First-principles data

PBEsol run on PtCu4 in I4/m finished: E_form = -0.09 eV atom⁻¹